DFT results

Q: What does DFT (PBE) give for Sr2HfSnO6 in I4/m (remark: doubtful: it includes the strain energy of another functional's geometry)?
A: The formation energy is -2.76 eV per atom.